Calculated properties

[DFT-r2SCAN] TbRuB2(101) slab (Pnma), top layer Tb2Ru, then 2 B: E_surf = 1.8 J m⁻²
[DFT-r2SCAN] Bi2(SeO3)2(SeO4) (C2/c), (310) surface, top layer Bi, then BiO3: E_surf = 0.3 J m⁻²
[DFT-r2SCAN] ZnFeIrO6(0001) slab (P-31c), top layer half a plane of Zn, then 3 O: E_surf = 0.7 J m⁻²
[r2SCAN+rVV10] silver cyanate(100) slab (P2_1/m), top layer O, then C: E_surf = 0.2 J m⁻²
[DFT-r2SCAN] B2 LiHg(110) slab, top layer LiHg, then LiHg: E_surf = 0.6 J m⁻²
[DFT-r2SCAN] LaMgFe2Al7(100) slab (Pbam), top layer Al, then Mg: E_surf = 1.2 J m⁻²
[DFT-r2SCAN] Ru3Al2B2 (Cmmm), (110) surface, ending in Al over B: E_surf = 2.7 J m⁻²
[r2SCAN+rVV10] Sr3Al2Bi4(10-1) slab (C2/c), top layer AlBi, then Sr: E_surf = 0.5 J m⁻²
[r2SCAN+U] BiFe(SeO3)3(001) slab (P2_12_12_1), top layer Se, then O: E_surf = 0.3 J m⁻²
[DFT-r2SCAN] magnesium(100) slab (I4/mmm), top layer half a plane of Mg, then Mg: E_surf = 0.8 J m⁻² [experimental value: Mg (P63/mmc): mean surface energy 0.79 J/m²]
[r2SCAN+rVV10] Cu2HgSiTe3S(010) slab (Cm), top layer CuTe, then HgSiTeS: E_surf = 0.6 J m⁻²
[DFT-r2SCAN] CsCl-type IrGa (Pm-3m), (111) surface, ending in half a plane of Ir over Ga: E_surf = 1.5 J m⁻²
[DFT-r2SCAN] Na2ZrGe2O7(1-10) slab (P-1), top layer O, then O and Na: E_surf = 0.8 J m⁻²
[DFT-r2SCAN] Mo3Co2N(100) slab (P4_132), top layer Mo, then Co: E_surf = 2.9 J m⁻²
[r2SCAN+rVV10] Ba7Al4Sb9(010) slab (Pmmn), top layer Ba, then Sb and Ba2AlSb2: E_surf = 0.6 J m⁻²
[r2SCAN+rVV10] TlGaI4(001) slab (P2_1/c), top layer I, then I: E_surf = 0.2 J m⁻²
[DFT-r2SCAN] hafnium diphosphide(210) slab (Pnma), top layer Hf, then 2 P: E_surf = 1.2 J m⁻²
[r2SCAN+rVV10] Zr2Te3 (R-3), (0001) surface, ending in half a plane of Zr over 3 Te: E_surf = 0.8 J m⁻²
[DFT-r2SCAN] naldrettite (Pd2Sb), (010) surface, top layer Sb, then Pd and Pd: E_surf = 1.1 J m⁻²
[DFT-r2SCAN] V5SiB2 T2 phase(001) slab, top layer half a plane of Si, then 2 V: E_surf = 3.0 J m⁻²
[DFT-r2SCAN] pentavanadium trisilicide(110) slab (I4/mcm), top layer half a plane of Si, then 2 V: E_surf = 2.8 J m⁻²
[DFT-r2SCAN] MgIr2(0001) slab (P6_3/mmc), top layer half a plane of Ir, then Mg: E_surf = 2.2 J m⁻²
[DFT-r2SCAN] silver subfluoride (Ag2F) (P-3m1), (10-10) surface, ending in half a plane of F over Ag: E_surf = 0.7 J m⁻²
[r2SCAN+rVV10] La6Ge2Te3Se (C2/m), (001) surface, ending in half a plane of Se over La: E_surf = 1.0 J m⁻²
[DFT-r2SCAN] MnNi3Al2(01-12) slab (P-3m1), top layer MnNi3Al2, then MnNi3Al2: E_surf = 1.9 J m⁻²
[DFT-r2SCAN] orthorhombic CaGe2O5(201) slab, top layer O, then O and CaGe2O2: E_surf = 1.2 J m⁻²
[DFT-r2SCAN] Sr11Mg2Si10(010) slab (C2/m), top layer Sr11Mg2Si10, then Sr11Mg2Si10: E_surf = 0.9 J m⁻²
[DFT-r2SCAN] Li3Al2(10-11) slab (R-3m), top layer Li, then Al: E_surf = 0.9 J m⁻²
[DFT-r2SCAN] RhIr3(101) slab (I4/mmm), top layer half a plane of Rh, then Ir: E_surf = 3.1 J m⁻²
[DFT-r2SCAN] Ti3W(20-3) slab (P2_1/m), top layer Ti (out of Ti3W), then Ti2W (out of Ti3W) and Ti3W: E_surf = 2.1 J m⁻²
[r2SCAN+rVV10] C20H32CdN4O6S2 (P-1), (110) surface, ending in OH2 over OH2 and CH: E_surf = 0.2 J m⁻²
[DFT-r2SCAN] Hf4NiP (P4/mcc), (100) surface, ending in half a plane of P over Hf: E_surf = 2.0 J m⁻²